| Compound | Space group | Case | lab value | Theory | Remark | Result |
|---|---|---|---|---|---|---|
| orthorhombic Co₃Cu₄Al₅ | Cmm2, no. 35 | - | - | EAM (force field) | - | mean atomic volume 14.3 Å^3/atom |
| hexagonal PbZnSe₂ | P6̄m2, no. 187 | at 1.5 GPa | - | rev-vdW-DF2 | - | unit-cell parameter a 4.008 angstrom; c lattice constant 16.81 angstrom; calculated density 6.115 g/cc; mean nearest-neighbour (NN) spacing 2.558 angstrom; d_min(Pb–first shell) 2.809 angstrom; maximum distance from Pb to its first-shell neighbors 2.809 angstrom |
| orthorhombic Li₂BiSbO₄ | Pmma, no. 51 | - | - | DFT (r2SCAN) | - | directional harmonic mean hole mass ⟨1/mh*⟩⁻¹ 0.580 m_0 |
| WMoN2 | P-6m2 | +1% biaxial strain in the (0001) plane | - | PET-MAD-S 1.6 (machine-learned potential) | - | lowest optical-branch frequency at the BZ center (negative for an imaginary mode) 87.84 1/cm |
| wurtzite aluminium antimonide | - | +1% biaxial strain in the (11-20) plane, other dimensions held | unstrained AlSb (F-43m): electron mass 0.3 m_e (optical) | AM05 | - | me* 0.15 m_0 |
| rhombohedral TlInNP | R3m, no. 160 | - | - | r2SCAN+SOC | - | DOS at the Fermi level 0.157 states/eV per atom |
| rhombohedral HfMoFe₂Sb₂ | R3m, no. 160 | - | - | DFT-PBEsol | - | unit-cell parameter a 4.187 angstrom; c lattice constant 20.34 angstrom; calculated density 10.16 g/cc; mean nearest-neighbour (NN) spacing 2.480 angstrom; d_min(Hf–first shell) 2.605 angstrom; maximum distance from Hf to its first-shell neighbors 2.968 angstrom |
| orthorhombic BaPbZr₂O₆ | Pmm2, no. 25 | - | - | DFT-PBEsol | - | me* 0.68 m_0 |
| tetragonal Sr₃Ti₂SnO₉ | P4/mmm, no. 123 | -2.4% uniaxial strain along [100] | - | DFT-PBE | - | computed direct band gap 2.253 eV |
| rhombohedral CdZn₆Se₃Te₄ | R3m, no. 160 | +3% biaxial strain in the (0001) plane | - | Stillinger-Weber (force field) | - | mean atomic volume 27.4 Å^3/atom |
| tetragonal ordered PtGe₀.₅Si₀.₅ | P4/mmm, no. 123 | at 4 GPa | - | PW91 | - | electronic density of states near the Fermi level (within about 0.2 eV) 0.500 states/eV per atom; avg. Fermi velocity vF 6.464 10⁵ m/s |
| tetragonal CoNi₂Al₃ | P4/mmm, no. 123 | - | - | PBE+rVV10L | - | electronic density of states near the Fermi level (within about 0.2 eV) 0.498 states/eV per atom |
| monoclinic ordered Zr₀.₅Ti₀.₅H₂ | C2/m, no. 12 | -2% biaxial strain in the (001) plane | - | MACE-MPA-0 (machine-learned potential) | - | mean atomic volume 8.2 Å^3/atom |
| trigonal ordered ReSSe₀.₅Te₀.₅ | P3m1, no. 156 | - | - | PBE+D3(BJ) | - | calculated density 9.461 g/cc; mean nearest-neighbour (NN) spacing 2.466 angstrom; unit-cell parameter a 3.192 angstrom; c lattice constant 12.79 angstrom; ⟨d⟩ from the Re site to its 6 NNs 2.518 angstrom |
| cubic iron platinum | Pm3̄m, no. 221 | - | FePt (P4/mmm): band gap 0 eV (metallic, no gap) | WC | not the ground state | computed band gap 0.00 eV |
| monoclinic copper diarsenate | C2/m, no. 12 | - | - | DFT-PBEsol | not the ground state | net spin moment 0.16 μB per atom |